| Crystal | Space group | Case | Method | Result |
|---|---|---|---|---|
| O4Pb2Sn | P1 | - | LDA | CBM effective mass 1.04 m_e |
| CoGa5Rh4 | P4/mmm | - | PET-OMat-S (machine-learned potential) | ΔEf -0.58 eV per atom |
| Al5Co4Ir(110) slab | P4/mmm | 8.1 Å film | r²SCAN | mean nearest-neighbour (NN) spacing 2.426 Å; height difference between the highest and lowest nuclei in the film 6.362 Å; minimum distance between any two atoms 2.368 Å |
| thoreaulite (O6SnTa2) | - | Fe-for-Sn substitution (FeSn), 1 in 4 | r²SCAN | total spin magnetic moment of the cell 4 μ_B; largest single-site spin moment (m_max) 3.430 μ_B |